Calculated properties

Compound	System	Theory	Remark	Result
hydrogen-terminated silicon (100)-(2×1) with one hydrogen atom at each end of every dimer	band of the twist of CH2 bonded to C and N (one mode per cell) at the reacting site after the step Si-H* + Hf(NEtMe)4 → Si-NEtMe* + HfH(NEtMe)3, lateral cell size 1.2 nm²	DFT-PBEsol	not checked against measurements; the product may have lower forms	integrated IR absorption intensity per cell, polarised along the surface normal 1.3 km/mol
[In(NO3)(OH)(H2O)4]+ in water	octahedral, singlet, ligand bound by 1 O; ligand, in any protonation state: nitrate	B3LYP-D4/C-PCM with no outer waters	-	bond length between In and the ligand O atom 2.236 Å; d(In–OH) 2.046 Å; shortest In–O(aqua) bond length 2.234 Å; largest In–O_w bond distance 2.253 Å
β-Si3N4(0001) bearing 6.0 NH2 groups and 6.0 NH groups per nm²	reaction N-W(NtBu)2(NMe2)* + NH3 → N-W(NtBu)2(NH2)* + HNMe2 (co-reactant's ligand exchange; following N-H* + W(NtBu)2(NMe2)2 → N-W(NtBu)2(NMe2)* + HNMe2; the grafted W is bonded to one NH of the surface), 1.50 nm² slab cell	RPBE//r2SCAN+rVV10	not checked against measurements	adsorption energy before reaction (negative if bound) 0.42 eV; reaction energy ΔE, separated reactants → separated products -0.06 eV; reaction energy for the lowest-energy site found, between separated reactants and separated products -0.12 eV; energy change from separated reactants to products still adsorbed on the surface 0.75 eV; E_des of the gaseous product -0.82 eV
Zn0.67Mg0.33O:Se (wurtzite, 8.33% of anion sites substituted)	unstressed, disorder represented by a single Zn32Mg16O44Se4 quasirandom cell	DFT-PBEsol	not checked against measurements	kt2 (electromechanical coupling) 10.0 %
reaction Ir(CH3C(O)CHC(CH2)O)* → Ir* + CH3C(O)CHC(CH2)O* on Si-terminated IrSi(011) (axes b < a < c)	-	RPBE//rev-vdW-DF2	this method puts whole depositions too far uphill	reaction energy with each species adsorbed separately 0.21 eV
polar orthorhombic Hf0.5Zr0.5O2 (space group Pca2_1) with 12.5% of the cations replaced by Al and 6.25% of the anions replaced by F	zero stress, single Hf14Zr14Al4O60F4 SQS, lowest-energy unconstrained switching path found, 32 f.u. reversed	HSE06 on r2SCAN+rVV10 geometries	a more distorted form of the stress-free polar phase is lower	calculated bandgap energy (at the transition state) 5.65 eV
dried a-SiO2 slab with a free OH coverage of 1.4 nm⁻² and strained Si exposed at the surface	N atom (bonded to 3 C; one of 2 alike) of intact adsorbed 1,3-dimethylimidazol-2-ylidene, adsorbed at an areal density of 0.69/nm²	HSE06 ΔSCF on r2SCAN+rVV10 geometries	its lab check passed, but had no case like this; one small patch, and a learned potential made the glass; the surface is metastable, as it has a lower form	N 1s BE (vs. E_vac of the adsorbate-free surface, one-point calibration to experiment) 407.58 eV
amorphous HfO2 with 6.7 OH/nm²	reaction O-H* + HfCl4 → O-HfCl3* + HCl, lateral cell area: 1.19 nm²	r2SCAN+rVV10	this method missed its lab check on barriers; one patch of a glass that a learned potential made	activation energy E_a referenced to the adsorbed state 1.20 eV; apparent activation energy relative to the separated reactants -1.64 eV
the reaction Hf(NH2)I* → Hf(NH)I* + H* on Hf/N-terminated HfN(100)	-	RPBE//rev-vdW-DF2	this method puts whole depositions too far uphill; the program warned about an electronic state	reaction energy with each species adsorbed separately -0.44 eV
WOF4(a) + Si(a) → WOF3(a) + SiF(a) on tetragonal WSi2(112) (Si-terminated)	-	harmonic transition-state theory on rev-vdW-DF2	this method missed its lab check on barriers	log10 of the forward rate constant in site⁻¹ s⁻¹ at 200 °C and unit coverages 8.5; log10 of the forward rate constant in site⁻¹ s⁻¹ at 300 °C and unit coverages 9.2; log10 of the forward rate constant in site⁻¹ s⁻¹ at 400 °C and unit coverages 9.7
(110) CuI	reaction Cu* + I* + pyridine(g) → Cu vacancy + CuI(py)(g) (py = pyridine) at a top Cu atom (originally bonded to 3 I), lateral cell area of 1.52 nm²	HSE06-D3(BJ)//r2SCAN+rVV10	not checked against measurements; includes a rearrangement of the surface; the vacancy's form may be peculiar to r2SCAN+rVV10	overall ΔE per removed atom 2.58 eV
Mo (110), bare	reaction MoOCl4 → MoOCl3* + Cl* at a full inhibitor layer of pyridine (bound by pyridine → C5H4N* + ½ H2; 4.6 per nm²), surface cell area 1.54 nm², p = 10 Pa	transition-state theory on rev-vdW-DF2//r2SCAN+rVV10	not checked against measurements; a higher saddle may lie on the way; each molecule is taken to wait as the bound ion; from a constrained structure, not a true saddle; the adsorbed precursor is ionized, so this holds only at about one per cell; the product can fall back, so it assumes a further step that takes 1 s; the top may be a constrained point on the way into the layer; with estimated vibrations	common logarithm of the net per-site reaction rate in s⁻¹ at 250 °C, competition from other reactions ignored -8.4; common logarithm of the net per-site reaction rate in s⁻¹ at 400 °C, competition from other reactions ignored -3.9; common logarithm of the net per-site reaction rate in s⁻¹ at 550 °C, competition from other reactions ignored -2.8